DFT results

Formula; Symmetry; Functional; Shear modulus [GPa]; E [GPa]
In2 P4 Sn1 Zn1; I-4; r2SCAN+rVV10; 38; 97.8